When Ca2Ge4Sr [Immm, orthorhombic] is calculated with r²SCAN, the DOS(EF) is 0.37 per eV per atom.
When CeCuNpS4 [P21/m, monoclinic] is calculated with r²SCAN, the DOS(EF) is 0.31 per eV per atom.
We ran r²SCAN on Pd5RhZr2 [Pbam, orthorhombic] and found that its DOS(EF) is 0.35 per eV per atom.
When Sr2AgAu [Pmc21] is calculated with r²SCAN, the DOS(EF) is 0.50 per eV per atom.
When CrSe2Sn [R-3m, rhombohedral] is calculated with r²SCAN, the DOS(EF) is 0.32 per eV per atom.
When Au3SnSr2 [Imm2, orthorhombic] is calculated with r²SCAN, the DOS(EF) is 0.53 per eV per atom.
When Hf2Pt9Au [P4/mmm] is calculated with r²SCAN, the DOS(EF) is 0.64 per eV per atom.
When Nb2RhPd6 [C2/m] is calculated with r²SCAN, the DOS(EF) is 0.58 per eV per atom.